At the GGA-PBEsol level, CoNiB (#46) (remark: doubtful) shows a net magnetization of 0.11 μB/atom.
According to r²SCAN, a nanosheet of WS2 (tungsten(IV) sulfide) has an ionization potential (IP) of 5.91 eV.